Computed values

hexagonal GaN (space group P63mc), N PKA, wurtzite structure, bonded to 4 Ga, 192-atom cell at 0 K, kicked about 3° off the line of one of its bonds, towards that neighbour, 3° from pointing at a bonded neighbour, 71° from the c axis, on a line that passes 0.1 Å from the Ga atom 1.9 Å ahead | r2SCAN molecular dynamics | maximum PKA displacement at a recoil energy of 29.7 eV 4.59 Å
WSe2, Se PKA, 2H polytype, bonded to 3 W, 150-atom cell at 0 K, at r2SCAN+rVV10's lattice, kicked about 3° off [000-1], 128° from pointing at a bonded neighbour, on a line that passes 0.2 Å from the W atom 4.9 Å ahead | r2SCAN molecular dynamics | maximum PKA displacement at a recoil energy of 6.91 eV 1.65 Å | maximum PKA displacement at a recoil energy of 8.29 eV 1.90 Å | maximum PKA displacement at a recoil energy of 9.95 eV 2.19 Å | maximum PKA displacement at a recoil energy of 11.9 eV 2.46 Å | maximum PKA displacement at a recoil energy of 14.3 eV 2.68 Å | maximum PKA displacement at a recoil energy of 17.2 eV 2.85 Å